According to DFT-PBE, Ni3ZnN (Pm-3m) has an enthalpy of formation of -0.15 eV per atom.

According to DFT-PBE, Cr3In2 (R-3m) has an enthalpy of formation of 0.35 eV per atom.

At the MACE-MPA-0 (machine-learned potential) level, Sn2Cd4Se3Te3 (Cm) shows an enthalpy of formation of -0.39 eV per atom.

At the DFT-PBEsol level, In2Ga2AlP5 (C222) (remark: doubtful: it relaxed to a cell whose proportions differ from the given one's by over 8%) shows an enthalpy of formation of -0.34 eV per atom.

According to TPSS, Mn2SbCl (P4mm) (remark: doubtful: it includes the strain energy of another functional's geometry) has an enthalpy of formation of -0.05 eV per atom.

According to DFT (LDA), NaAgCl2 (P-3m1) (remark: doubtful: it includes the strain energy of another functional's geometry) has an enthalpy of formation of -1.34 eV per atom.

At the vdW-DF level, CuNiSn2 (P-3m1) shows an enthalpy of formation of 0.02 eV per atom.

According to SevenNet-0 (machine-learned potential), Al3BP2As2 (Pmm2) has an enthalpy of formation of -0.34 eV per atom.

At the PET-OMat-S (machine-learned potential) level, PtFeNiAl (F-43m) shows an enthalpy of formation of -0.43 eV per atom.

At the DFT (LDA) level, Cd2SSe (P4/nmm) (remark: doubtful: it includes the strain energy of another functional's geometry) shows an enthalpy of formation of -0.51 eV per atom.

At the SevenNet-0 (machine-learned potential) level, CsRb3H2Br2 (I4/mmm) shows an enthalpy of formation of -0.96 eV per atom.

At the DFT-PBE level, WIrCoAl (P4mm) shows an enthalpy of formation of -0.42 eV per atom.

According to PBE+D3, AlB2N2P (Cm) (remark: doubtful: it includes the strain energy of another functional's geometry) has an enthalpy of formation of -0.57 eV per atom.

At the RPBE level, TiMo2N3 (P-6m2) (remark: doubtful: it includes the strain energy of another functional's geometry) shows an enthalpy of formation of -0.56 eV per atom.

According to DFT-PBE, Nb2Si (P-3m1) (remark: doubtful: it includes the strain energy of another functional's geometry) has an enthalpy of formation of -0.08 eV per atom.

At the DFT-PBE level, Na2P2Te3S3 (Cm) shows an enthalpy of formation of -0.34 eV per atom.

At the DFT (r2SCAN) level, NiFe2Co (I4/mmm) (remark: doubtful: it includes the strain energy of another functional's geometry) shows an enthalpy of formation of -0.03 eV per atom.

According to DFT-PBE, Hf9Mn4Fe (P6_3/mmc) has an enthalpy of formation of -0.12 eV per atom.

At the MACE-MPA-0 (machine-learned potential) level, h-boron nitride (remark: doubtful: it includes the strain energy of another functional's geometry) shows an enthalpy of formation of -1.33 eV per atom. When it is measured, the formation enthalpy is -254.4 kJ/mol (hexagonal, 298 K).

At the MACE-MPA-0 (machine-learned potential) level, Cs2SrSiO4 (P-3m1) shows an enthalpy of formation of -1.44 eV per atom.

At the PBE+U level, Mg4MnO5 (P3m1) shows an enthalpy of formation of -2.78 eV per atom.

According to DFT-PBE, bismuth antimonide (Pm-3m) has an enthalpy of formation of 0.19 eV per atom.

At the SevenNet-l3i5 (machine-learned potential) level, PbSnO2 (I-4m2) (remark: doubtful: it includes the strain energy of another functional's geometry) shows an enthalpy of formation of -1.22 eV per atom.

At the DFT-PBE level, TiPt3SSe7 (Pm) (remark: doubtful: it includes the strain energy of another functional's geometry) shows an enthalpy of formation of -0.51 eV per atom.

According to SevenNet-l3i5 (machine-learned potential), strontium selenate (F-43m) has an enthalpy of formation of -1.36 eV per atom. Measurements on SrSeO4 (P21/c) find a formation enthalpy of -1143 kJ/mol (298 K).

At the revPBE level, wurtzite tin monocarbide (P6_3mc) (remark: doubtful: it includes the strain energy of another functional's geometry) shows an enthalpy of formation of 0.75 eV per atom.

According to vdW-DF-C09, α-tin(II) oxide has an enthalpy of formation of -1.52 eV per atom. Experiment gives it a formation enthalpy of -280.71 kJ/mol (tetragonal, 298 K).

According to DFT-PBEsol, hafnium germanate (P-4m2) has an enthalpy of formation of -2.40 eV per atom.

According to DFT-PBE, Sn2GeSiO8 (Cmmm) has an enthalpy of formation of -1.79 eV per atom.

According to DFT (r2SCAN), RhCo7 (Fmmm) (remark: doubtful: it includes the strain energy of another functional's geometry) has an enthalpy of formation of -0.01 eV per atom.

At the DFT (LDA) level, rutile titanium(IV) oxide (P4_2/mnm) (remark: doubtful: it includes the strain energy of another functional's geometry) shows an enthalpy of formation of -3.41 eV per atom. Measurements on it find a formation enthalpy of -218 kcal/mol (rutile, 298 K).

At the PBE+D3(BJ) level, WVS4 (P-6m2) shows an enthalpy of formation of -0.97 eV per atom.